Simulation summary

Crystal & Space group & Case & Method & Remark & Result \\
\hline
Al$_2$O$_3$(0001) (α phase, clean surface) & - & surface Al atom (bonded to 3 O, and to N of the adsorbate; 0.4 Å above the adsorbate-free surface's top heavy atom) beside intact adsorbed SiH2(NEt2)2, at a coverage of 0.73/nm² & r2SCAN on r2SCAN+rVV10 geometries & partly dissociated, with a bond stretched by over 18% & ground-state QTAIM charge of Al 2.46 e; final-state partial charge on Al from Bader analysis, including the charge of the core hole 2.91 e \\
TiAl (titanium aluminide) & P4/mmm, tetragonal & brittle cleavage parallel to the (001) crystallographic plane, Strukturbericht L1_0, initial layer spacing d = 2.03 Å across the cut, half-crystals ending in Ti and Al respectively & r2SCAN & r2SCAN probably overstates the clean faces' magnetism & maximum atomic moment m$_{max}$ at a rigid cleavage opening of 2.6 Å 0.79 μB; maximum atomic moment m$_{max}$ at a rigid cleavage opening of 3.6 Å 0.87 μB; largest site magnetic moment with the two halves moved rigidly far apart 0.87 μB \\
dissociation step *Mo(C$_6$H$_6$)(CO)$_2$ → *Mo(C$_6$H$_6$)(CO) + *CO on the (110) facet of Mo & - & - & r2SCAN+rVV10//rev-vdW-DF2 & this method puts whole depositions too far uphill; close to its periodic image, so may depend on the cell's size & reaction energy E$_{rxn}$, non-interacting separate adsorbates -0.12 eV \\
hexagonal Laves phase CaMg$_2$ & - & r2SCAN-relaxed structure & r2SCAN & - & average Fermi velocity 6.24 ×10⁵ m/s \\